Ru(C6H6)(tmm) adsorbed on Ru(0001) precovered with 12.6 O per nm², 1.59 nm² cell, tmm: trimethylenemethane by rev-vdW-DF2 (remark: this method missed its lab check on clean surfaces; includes a transfer of charge that depends on the cell, and is probably overstated) → E_ads (negative if bound) -0.99 eV
aqueous cleavage of the Si-O bond of Si(OH)2-O in the ring Si(OH)2O(SiH2O) (a cluster model of strained SiO2) by HF with H3O⁺, associative reaction path, 1 M etchant as a preformed complex, 3 added explicit waters by DLPNO-CCSD(T)/CBS//B3LYP-D4 plus ωB97M-V/SMD solvation (remark: this method missed its lab check; in ωB97M-V/SMD it lies below a neighboring minimum, so is no barrier from that side) → Gibbs free energy of TS2 (Si–O bond cleavage with H transfer) relative to the separated reactants at 25 °C -17.9 kJ mol⁻¹